Calculated properties

compound  symmetry  system  functional  remark  result
ordered AlP0.5As0.5  P3m1  -  PBE+D3(BJ)  doubtful: it includes the strain energy of another functional's geometry  E_f -0.49 eV/atom
Zr2Ti2Pt3Si5  C2  on the lattice of Zr2Ti2Ge3Si5  DFT-PBEsol  -  density of states N(E) averaged over approximately EF ± 0.4 eV 0.670 states/eV per atom
Ba2SnTiO6  P4/mmm  at 16 GPa  DFT-PBE  -  change in cell volume -8.471 %
ordered Mg0.5Cd0.5GaAlO4  Imm2  -1% uniaxial strain along [100]  DFT-r2SCAN  -  direction-averaged hole mass mh (harmonic mean) 1.698 m_0; strain energy 0.749 meV per atom; σ (uniaxial, tension positive) -2.184 GPa
ordered ZnSe0.2Te0.8  Imm2  +2.25% biaxial strain in the (001) plane, other dimensions held  DFT-r2SCAN  -  calculated minimum vertical band gap 1.437 eV
α-WC  -  -  DFT-PBE  -  softest optical mode frequency at q = 0 (negative if unstable) 565.1 cm^-1
Sn4Se5S3  P3m1  -  optB88-vdW  -  average electron effective mass 0.30 m_0
Cu2ZnO4  I41/amd  -  DFT-PBEsol  -  softest optical mode frequency at q = 0 (negative if unstable) 85.94 cm^-1
CuZr  Cmcm  -  DFT-PBEsol  -  density of states N(E) averaged over approximately EF ± 0.2 eV 0.928 states/eV per atom
La2In3Sn2Pb  Pmmm  -  DFT-PBEsol  doubtful: it includes the strain energy of another functional's geometry  E_f -0.56 eV/atom
BaSnN2C2S2Cl2  Pm  +1.6% biaxial strain in the (001) plane, other dimensions held  DFT-PBEsol  -  average electron effective mass 0.94 m_0
BaSrRuPbO6  I-4  -  DFT-PBE  -  net spin moment 0.24 μB per atom
ScSnGeSbSe5  P3m1  -1% biaxial strain in the (0001) plane  r2SCAN0  -  calculated band gap 1.32 eV
Ga4Se3S  P3m1  -1.2% biaxial strain in the (0001) plane  PBE+D3(BJ)  -  softest optical mode frequency at q = 0 (negative if unstable) 20.68 cm^-1
LaYGa2O6  R32  -  PW91  -  calculated minimum vertical band gap 3.529 eV
CoTe2  P-3m1  -  DFT (LDA)  -  density of states N(E) averaged over approximately EF ± 0.2 eV 0.498 states/eV per atom; Fermi velocity averaged over the Fermi surface 5.868 10⁵ m/s
InS  -  2D sheet, -1.6% uniaxial strain in its plane, at right angles to a shortest lattice vector  DFT-HSE06  -  calculated minimum vertical band gap 2.770 eV
RuV3O9  C2/c  -  PBE+U  -  cell volume per atom 16.3 Å^3/atom
Ru2Nb3N5  R-3m  -  DFT-PBEsol  -  density of states N(E) averaged over approximately EF ± 0.2 eV 0.332 states/eV per atom
K4CdP2  R-3m  +1.6% uniaxial strain along [11-20]  DFT-r2SCAN  -  cell volume per atom 36.4 Å^3/atom
SrPbO3  P3m1  -  MACE-MPA-0 (machine-learned potential)  -  c11 -2.87 GPa; c12 163.8 GPa; c13 45.23 GPa; c33 97.44 GPa; c44 40.95 GPa
PbSnF2Br2  P4mm  -  DFT-r2SCAN  -  average electron effective mass 0.42 m_0
Al2B3N5  R3m  -  DFT-PBEsol  -  length of lattice vector a 2.783 Å; unit-cell parameter c 34.30 Å; mass density 3.386 g/cm³; avg. NN distance rNN 1.622 Å; minimum distance from B to its nearest neighbors 1.520 Å; maximum distance from B to its first-shell neighbors 1.692 Å
Zr4Al2CN  P-31m  -  DFT-PBE  -  density of states N(E) averaged over approximately EF ± 0.4 eV 0.359 states/eV per atom